1. C at the Mo/TiN coincidence phase boundary, (110) plane of Mo against the Ti-terminated (111) plane of TiN, 1 solute per 0.98 nm², 14:13 surface unit cell match, twist angle 0.8°, TiN strain 0.2% and -2.7%: r²SCAN (remark: not checked against measurements; an idealized interface, with no sites tried inside the TiN) energy to move a solute from an interstitial site in bulk Mo to the TiN fracture surface (negative if bound) -1.49 eV
2. N at the Σ19 (116)[1$\bar{1}$0] STGB in bcc Mo, A = 0.61 nm² per solute: r²SCAN (remark: not checked against measurements) solute energy at the most stable free-surface site on either side of the fracture, relative to interstitial solution in bulk Mo (negative = segregates) -3.08 eV
3. B segregated to the coincidence interface between Mo(110) and N-terminated wurtzite AlN(000$\bar{1}$), 1 solute per 0.84 nm², 6:5 surface unit cell match, twist angle 19.5°, AlN strain 1.4% and -0.6%: r²SCAN (remark: not checked against measurements; an idealized interface, with no sites tried inside the AlN; includes a transfer of charge that parted faces wouldn't have) energy to move a solute from an interstitial site in bulk Mo to the AlN fracture surface (negative if bound) -5.64 eV
4. C at the Mo(110)/β-Si$_3$N$_4$(0001) coincidence interface, 1 solute per 1.05 nm², 15:2 surface unit cell match, twist angle 19.5°, Si$_3$N$_4$ strain 3.6% and 1.5%: r²SCAN (remark: not checked against measurements; an idealized interface, with no sites tried inside the Si3N4; the fracture surfaces are metastable) bulk-to-free-surface segregation energy of an interstitial solute in molybdenum, onto the Mo fracture surface (negative ⇒ segregation favoured) -1.59 eV